## HfTa2AlC4 (hafnium tantalum aluminum carbide) (space group P1, No. 1)
DFT (r2SCAN) results
lattice constant a: 5.459 Å
b-axis length: 6.310 Å
lattice constant c: 6.318 Å
D_calc: 11.49 g/cm^3
average nearest-neighbor distance: 2.198 Å
mean bond length at the Hf site for 6-fold coordination: 2.254 Å

## W2CoPt intermetallic (space group I4/mmm, No. 139), (100) face, 7.5 Å film
HSE03+SOC results
work function φ: 4.57 eV

## Sc4Ga2Ge3O15 (space group Cc, No. 9)
DFT-PBEsol results
remark: doubtful
orientationally averaged effective hole mass (harmonic average): 3.347 m_0

## CoPt2O6 (cobalt platinum oxide) (space group P-31m, No. 162), (10-11) face, 12.0 Å film
DFT-PBEsol results
remark: doubtful
work function φ: 6.40 eV

## Fe4PdNi7 intermetallic (space group P-1, No. 2), (001) face, 6.1 Å film
hybrid DFT (HSE06) results
average DOS within approximately ±0.2 eV of the Fermi level: 0.330 states/eV per atom
degree of spin polarisation around E_F: -32.34 %
largest local magnetic moment (spin contribution): 3.473 Bohr magnetons

## WMo2Se6 (space group Cm), sheet, 2 layers
r2SCAN+D3(BJ) results
remark: doubtful
CBM depth below vacuum: 3.89 eV

## MnCu3Te4 (manganese copper telluride) (space group P-43m, No. 215)
PBEsol+DMFT results
largest lasting magnetic moment of any d shell in the paramagnetic regime: 3.511 Bohr magnetons
highest instantaneous on-site magnetic moment of the d electrons: 3.698 Bohr magnetons

## AuSnAs (gold tin arsenide), thin (11-20)-oriented layer, about 8 Å thick (on the ordered crystal's own axes), with Ag for the outermost Au
hybrid DFT (HSE06) results
calculated energy gap: 0.00 eV